We ran DFT (r2SCAN) on an additional beryllium atom in the amorphous Ru50Ta50 matrix (optimized from starting points in the largest free-volume pockets, avg. over sites) (remark: a learned potential made the glass) and found that its magnetic moment on Be at the transition state for the lowest-energy-barrier hop is 0 Bohr magnetons and its dNN(Be) at the saddle point of the lowest-barrier hop is 2.21 Å.

We ran DFT (r2SCAN) on Be-for-Zr substitution in amorphous ZrB2 (averaged over sites) (remark: a learned potential made the glass) and found that its Be magnetic moment is 0 Bohr magnetons and its shortest Be–X distance (X = any atom) is 1.95 Å.

When Be-for-Ti substitution in amorphous Ru50Ti50 (averaged over sites) is calculated with DFT (r2SCAN) (remark: a learned potential made the glass), the Be magnetic moment is 0 Bohr magnetons and the shortest Be–X distance (X = any atom) is 2.46 Å.